First-principles data

Crystal & Symmetry & System & Theory & Remark & Result \\
\hline
RhGe$_{2}$ & Fm-3m & - & OFR2 & - & formation enthalpy -0.29 eV atom⁻¹ \\
NbPtCu4 & F-43m & +1.6% biaxial strain in the (110) plane, other dimensions held & PBEsol & - & electronic density of states near the Fermi level (within about 0.2 eV) 0.611 states/eV per atom; E(ε) − E(0) 9.410 meV atom⁻¹; direction-averaged in-plane stress σ$_{ip}$ (positive for tension) 7.099 GPa \\
Ca$_{3}$AlO & Pm-3m & - & PBEsol & without LO-TO splitting & maximum zone-center phonon frequency (no LO-TO splitting) 283 cm^-1 \\
SrRh$_{2}$Zn & R-3m & - & PBEsol & - & orientationally averaged ρλ figure of merit 23.69 10⁻¹⁶ Ω m²; bulk resistivity × MFP, basal plane 16.49 10⁻¹⁶ Ω m²; ρλ along the c-axis 187.1 10⁻¹⁶ Ω m²; polycrystalline Poisson's ratio ν (Hill average) 0.324 \\
Ti$_{10}$CdIn & C2/m & -3% uniaxial strain along [100] & PET-OMAD-S (machine-learned potential) & doubtful: it relaxed to a cell whose proportions differ from the given one's by over 8%; without LO-TO splitting & maximum zone-center phonon frequency (no LO-TO splitting) 269 cm^-1 \\
Sc$_{2}$Se$_{3}$ (scandium(III) selenide) & C2/m & - & GAM & doubtful & static relative permittivity 29.8 \\
NbCuAl & P6$_{3}$/mmc & - & LDA & - & V/N 14.4 Å³/atom \\
CsMgAgSe$_{2}$ & Cmme & - & optPBE-vdW & - & calculated direct band gap 2.140 eV \\
Ca2SiSe4 & Ama2 & - & PET-OMat-S (machine-learned potential) & - & formation enthalpy -1.31 eV atom⁻¹ \\
CsRbTeF4Br2 & I-4m2 & - & HSE12 & - & calculated bandgap energy 3.55 eV \\
SrPbLaTaO$_{6}$ & Cm & - & OFR2 & doubtful & hole effective mass (harmonic mean over directions) 2.192 mₑ \\
Mg2STe & R3m & - & PBEsol on HSE06 bands + spin-orbit coupling & - & μ$_{n}$ (directional avg., T = 300 K) 247.8 cm² V⁻¹ s⁻¹; basal-plane component of the electron mobility tensor at room temperature 235.6 cm² V⁻¹ s⁻¹; mobility of electrons parallel to the c axis at room temperature 272.1 cm² V⁻¹ s⁻¹; direction-averaged hole drift mobility at room temperature 40.89 cm² V⁻¹ s⁻¹; 300 K ab-plane hole mobility μ$_{h}$ 60.59 cm² V⁻¹ s⁻¹; mobility of holes in the c direction at room temperature 1.479 cm² V⁻¹ s⁻¹ \\
Ta$_{2}$RuAl & Immm & on the lattice of Mo2RuAl & HSE06 & - & electronic density of states near the Fermi level (within about 0.2 eV) 0.445 states/eV per atom; mean magnitude of the group velocity on the Fermi surface 5.407 10⁵ m/s \\
SrAu4Sb & F-43m & - & PBEsol & - & lowest optical-branch frequency at the BZ center (negative for an imaginary mode) 32.30 cm^-1; EPC constant λ 0.857; electron mean free path at room temperature 2.935 nm \\
SnSiO$_{3}$ & R-3 & - & PBEsol & - & Debye temperature from elastic constants 396.1 K \\
ordered Cd$_{0.25}$Zn$_{0.75}$S$_{0.5}$Se$_{0.5}$ & R3m & - & r2SCAN+rVV10 & - & calculated direct band gap 1.254 eV \\
1T-ZrTe2 & P-3m1 & - & r2SCAN & - & electronic density of states near the Fermi level (within about 0.2 eV) 0.218 states/eV per atom; mean magnitude of the group velocity on the Fermi surface 3.939 10⁵ m/s \\
sudovikovite (platinum diselenide) & - & +1.5% shear strain between [11-20] and [0001] & r2SCAN+SOC & - & electronic density of states near the Fermi level (within about 0.2 eV) 0.144 states/eV per atom \\
ScZnGaGe & Pmmm & - & HSE06 & doubtful: it includes the strain energy of another functional's geometry & formation enthalpy -0.46 eV atom⁻¹ \\
Ag$_{2}$NiGeS$_{4}$ & I-4 & - & HSE06 & - & maximum site-projected spin moment 1.319 μ_B \\
K$_{3}$Ag$_{3}$As$_{2}$ & R-3m & - & r2SCAN+D3(BJ) & without LO-TO splitting & maximum zone-center phonon frequency (no LO-TO splitting) 244 cm^-1 \\
ScSbO$_{4}$ & Cmmm & +1.6% uniaxial strain along [010] & PET-OMat-S+D3(BJ) (machine-learned potential) & - & E(ε) − E(0) 2.526 meV atom⁻¹; uniaxial stress (tension positive) 4.065 GPa \\
ordered InP$_{0.8}$Sb$_{0.2}$ & Imm2 & -2.4% biaxial strain in the (100) plane & GFN1-xTB (tight binding) & without LO-TO splitting & maximum zone-center phonon frequency (no LO-TO splitting) 361 cm^-1 \\
ordered Sc$_{0.6}$In$_{0.2}$Al$_{0.2}$N & I4mm & - & HSE06 & - & formation enthalpy -1.37 eV atom⁻¹ \\